r2SCAN+rVV10 run on one Ar atom on free-standing monolayer 1H-MoSe2 with O in place of one Se of the upper face, at the transition state for passing through (remark: bonds of the sheet break open; new bonds form within the sheet) finished: wavenumber of the guest's highest vibration in the harmonic approximation (sheet immobilised) = 347 cm-1, 2nd highest guest harmonic frequency in the rigid-sheet approximation = 189 cm-1, real wavenumber along the path with the sheet held still = 114 cm-1
r2SCAN+rVV10 run on single fluorine atom on the (211) face of molybdenum (remark: the slab's magnetism may be an artefact) finished: closest Mo separation at the energetically most favourable adsorption site = 2.09 angstrom, height above the topmost atom of the clean surface at the most stable adsorption site = 1.64 angstrom, Bader partial charge at the energetically preferred site = -0.73 e, adatom local spin magnetic moment, magnitude, by Hirshfeld analysis at the energetically most favorable site = 0.00 μ_B